Computed values

zircon-type HfSiO4, V_Hf–Si_Hf complex, most favourable atomic arrangement for each defect charge | DD-r2SCAN (remark: not checked against measurements) | transition level ε(1-/0) measured from the VBM: 2.09 eV | linear pressure coefficient of ε(0/-1) − E_VBM: 8 meV/GPa | pressure coefficient of EC − ε(0/-1): 17 meV/GPa
HfZrO4 (Pc), Sc_Hf–C_O complex, ordered phase of the alloy, minimum-energy defect configuration at each q | r²SCAN (remark: the spin is unsure; its two charges lie on unlike sites or axes; not checked against measurements) | transition level ε(1-/1+) measured from the VBM: 2.42 eV | linear pressure coefficient of ε(+1/-1) − E_VBM: 11 meV/GPa | pressure coefficient of EC − ε(+1/-1): 2 meV/GPa
Mg3CdTe4 (P-43m), Ge on Cd's site, an ordered alloy | r2SCAN+rVV10 with HSE06 band edges (remark: spin-orbit coupling matters here, and is left out; the host's gap may be too narrow) | transition level ε(1+/2+) measured from the VBM: 0.59 eV | transition level ε(1+/2+) measured down from the CBM: 2.16 eV | transition level ε(0/1+) measured from the VBM: 1.08 eV | transition level ε(0/1+) measured down from the CBM: 1.68 eV
Ti atom dissolved interstitially in amorphous Al3O3N, cell average, taking the minimum-energy configuration from each cell | DD-PBE0 on r2SCAN geometries (remark: not checked against measurements; a learned potential made the glass) | transition level ε(3+/4+) measured from the VBM: 2.77 eV | transition level ε(2+/3+) measured from the VBM: 3.30 eV | transition level ε(1+/2+) measured from the VBM: 4.12 eV | transition level ε(0/1+) measured from the VBM: 4.43 eV